We ran r²SCAN on HSE06 geometries on Zr_Al–Ti_Al in wurtzite AlN (charge 0, spin 1, about Cs symmetry, nucleus: N with 3 Al at 1.88 to 1.92 Å, 1 Ti at 2.04 Å and 1 Zr at 2.70 Å, 2.04 Å from the atom with the most spin) (remark: the ground state is unsure; in a test radical the isotropic part was over 25% off the all-electron value) and found that its ¹⁴N isotropic hyperfine coupling constant is -0.55 MHz and its dipolar hyperfine coupling T of ¹⁴N (A∥ = A_iso + 2T) is -0.56 MHz.

We ran DD-PBE0 on HSE06 geometries on Cu on B's site in c-BN (charge -1, spin 1/2, about Cs symmetry, nucleus: N with 3 B at 1.49 to 1.51 Å and 1 Cu at 1.81 Å, 1.81 Å from the atom with the most spin, mean of 2 alike) and found that its ¹⁴N isotropic hyperfine coupling constant is 5.97 MHz, its dipolar hyperfine coupling T of ¹⁴N (A∥ = A_iso + 2T) is 4.95 MHz, its ¹⁴N nuclear quadrupole coupling constant is -1.81 MHz and its site spin magnetisation (Voronoi-cell integration) is 0.075 electrons.